Calculated properties

SiGeAs₂O (P2₁) was studied in PBE+D3, where its conduction-band effective mass equals 0.31 m0.

CdInAlO₄ (Imma) was studied in revPBE+D3(BJ), where its conduction-band effective mass equals 0.22 m0.